Calculated properties

| Crystal | Space group | Case | Method | Remark | Result |
|---|---|---|---|---|---|
| zinc blende titanium(IV) carbide | F4̄3m, cubic | (110) slab, film thickness 8.3 Å | HSE | doubtful: the step to a band edge, which was taken from another method's bands, may not hold here | calculated band gap 0.74 eV |
| orthorhombic strontium zirconium oxide | Pnma, orthorhombic | (100) slab, film thickness 8.7 Å | r²SCAN | doubtful: it includes the strain energy of another functional's geometry | surface energy 1.35 J/m2 |
| GaAlS₃ | C2/m, monoclinic | (001) slab, film thickness 13.5 Å | HSE06@PBE | - | calculated smallest direct gap 2.664 eV |
| AuCu₂AsSe₂S₂ | Cmm2, orthorhombic | - | GGA-PBE | - | mean distance from Se to its 4 nearest neighbours 2.496 Å |
| Ag2ClBr | R-3m | (11-20) surface, 8.1 Å film | GLLB-SC | - | calculated smallest direct gap 2.763 eV |
| ordered Mg₀.₈₇₅Zn₀.₁₂₅O | Cmmm, orthorhombic | - | HSE03 | - | calculated widest gap near the Fermi level 5.561 eV; calculated gap between filled and empty levels 5.561 eV |
| lead aluminate | Ama2, orthorhombic | - | DFT-LDA | - | calculated band gap 3.86 eV |
| thortveitite-type indium digermanate | C2/m, monoclinic | (110) slab, film thickness 15.7 Å | DFT-LDA | - | electron affinity 6.17 eV |